## LaTiPt2Al in I-4m2, no. 119, fixed SrTiPt2Al cell
DFT (r2SCAN) results
ρ × λ parallel to the c axis: 50.99 10⁻¹⁶ Ω m²

## Hf2Ru in P4/mmm
DFT (PBEsol) results
ρ × λ parallel to the c axis: 17.23 10⁻¹⁶ Ω m²

## YCoNiB2 in I-4m2, no. 119
r2SCAN+rVV10 results
ρ × λ parallel to the c axis: 10.63 10⁻¹⁶ Ω m²

## CaCu2GaAl in I-4m2, no. 119
DFT (r2SCAN) results
ρ × λ parallel to the c axis: 12.45 10⁻¹⁶ Ω m²

## SrRh3Zn2 in P6/mmm, no. 191
DFT (r2SCAN) results
ρ × λ parallel to the c axis: 14.31 10⁻¹⁶ Ω m²

## PtCu in P4mm, no. 99
DFT (r2SCAN) results
ρ × λ parallel to the c axis: 13.70 10⁻¹⁶ Ω m²

## Nb2Pd in P4/nmm, no. 129, fixed V2Pd cell
DFT (PBEsol) results
ρ × λ parallel to the c axis: 9.697 10⁻¹⁶ Ω m²

## SrZn2SnSi in I4mm, no. 107
DFT (PBEsol) results
ρ × λ parallel to the c axis: 37.83 10⁻¹⁶ Ω m²